Ga4NPAs2 (Pmm2), Sb substituting for N, 1 in 4
functional: PBEsol
remark: doubtful: the average over energy may be far from the value at the Fermi level itself, and can even change the other way
electronic density of states near the Fermi level (within about 0.4 eV): 0.058 states/eV per atom

Y8As4P3S (R-3m, No. 166)
functional: PBEsol
electronic density of states near the Fermi level (within about 0.4 eV): 0.175 states/eV per atom

cubic BaFeO3, Mn(Fe), 1 out of 7
functional: HSE06
remark: doubtful: the cells may differ in a second way, such as a distortion that only some of them made, so their differences needn't come from the stated change
electronic density of states near the Fermi level (within about 0.4 eV): 0.010 states/eV per atom
largest local magnetic moment (spin contribution): 3.401 μ_B

Ta5Nb5C2N3 (P3m1, No. 156), W(Ta) (site 1 of 5), with 6.67% tungsten
functional: PBEsol
electronic density of states near the Fermi level (within about 0.4 eV): 0.388 states/eV per atom

CsK3Hf4Te8 (R3m)
functional: r²SCAN
electronic density of states near the Fermi level (within about 0.4 eV): 0.473 states/eV per atom
alloy formation enthalpy from the R3m parent compounds KHfTe2 and CsHfTe2: 10.28 meV atom⁻¹

CrWN2 (Pmm2, No. 25), Nb(W), 25% niobium, -1.6% biaxial epitaxial strain on (001), i.e. {10-10} referred to the hexagonal parent cell
functional: r2SCAN+rVV10
electronic density of states near the Fermi level (within about 0.4 eV): 0.563 states/eV per atom

Mo2Mn2CrFe (C2/m)
functional: r²SCAN
electronic density of states near the Fermi level (within about 0.4 eV): 1.197 states/eV per atom

Sc4AgAl3 (Pmmm, No. 47), Vac(Sc)⁰ (next to 2 Ag and 6 Al), supercell size: 32 atoms
functional: HSE12s
electronic density of states near the Fermi level (within about 0.4 eV): 0.487 states/eV per atom

Pd7AuIn4 (Cm, No. 8), two solute atoms near each other
functional: PBEsol
electronic density of states near the Fermi level (within about 0.4 eV): 0.354 states/eV per atom
pair binding energy (negative = bound): 0.114 eV

CsRbF4 (Cmmm)
functional: r2SCAN+SOC
electronic density of states near the Fermi level (within about 0.4 eV): 0.689 states/eV per atom
alloy formation enthalpy from the I4/mmm parent compounds CsF2 and RbF2: 8.151 meV atom⁻¹

Ti3Cu2In3 (P-62m, No. 189)
functional: r²SCAN
electronic density of states near the Fermi level (within about 0.4 eV): 0.632 states/eV per atom
spin polarization ratio near the Fermi energy: -27.47 %
largest local magnetic moment (spin contribution): 0.283 μ_B

YNb2Pd9 (P4/mmm, No. 123)
functional: r2SCAN+SOC
electronic density of states near the Fermi level (within about 0.4 eV): 0.864 states/eV per atom

Ag2Cu7Al3 (Imm2, No. 44), Ag(Al)⁰ (next to 2 Ag and 10 Cu), supercell size: 36 atoms
functional: HSEsol
electronic density of states near the Fermi level (within about 0.4 eV): 0.237 states/eV per atom

VSnS3Se (Ima2, No. 46)
functional: PBEsol
electronic density of states near the Fermi level (within about 0.4 eV): 0.513 states/eV per atom
spin polarization ratio near the Fermi energy: 29.58 %
G_VRH: 21.84 GPa
VRH Young's modulus: 54.78 GPa
largest local magnetic moment (spin contribution): 0.769 μ_B
Poisson's ratio νH in the Hill approximation: 0.254

MgRh2PdB (P4/mmm, No. 123), B(Pd)⁰, supercell size: 30 atoms
functional: OFR2
electronic density of states near the Fermi level (within about 0.4 eV): 0.636 states/eV per atom

Ti3Nb2C4 (C2/m, No. 12)
functional: PBEsol
electronic density of states near the Fermi level (within about 0.4 eV): 0.349 states/eV per atom

Ru3Rh5 (Pmm2)
functional: r²SCAN
electronic density of states near the Fermi level (within about 0.4 eV): 1.192 states/eV per atom

In4Cu4BiSb3 (P-43m, No. 215)
functional: PBEsol
remark: doubtful
electronic density of states near the Fermi level (within about 0.4 eV): 0.483 states/eV per atom

Ir4YBiO12 (C2/m)
functional: PBEsol
electronic density of states near the Fermi level (within about 0.4 eV): 0.664 states/eV per atom
spin polarization ratio near the Fermi energy: -9.40 %
largest local magnetic moment (spin contribution): 0.448 μ_B

Ta3TiC2Sn2 (P3m1, No. 156), Vac(C)⁰ (next to 6 Ta), supercell size: 32 atoms
functional: LDA
electronic density of states near the Fermi level (within about 0.4 eV): 0.536 states/eV per atom

B2 TiRu (Pm-3m, No. 221), Nb(Ru), 1 out of 16
functional: PBEsol
electronic density of states near the Fermi level (within about 0.4 eV): 0.433 states/eV per atom

YPd3AuB (P6/mmm, No. 191), Lu(Y) (18-fold site), 1 out of 6
functional: r²SCAN
electronic density of states near the Fermi level (within about 0.4 eV): 0.365 states/eV per atom

InBi4Se7 (P-3m1, No. 164), Vac(Se)⁰ (site 3 of 4), supercell size: 36 atoms
functional: HSE06+D3(BJ)
electronic density of states near the Fermi level (within about 0.4 eV): 0.261 states/eV per atom

SnPt2SSe5 (P3m1, No. 156)
functional: rVV10
electronic density of states near the Fermi level (within about 0.4 eV): 0.202 states/eV per atom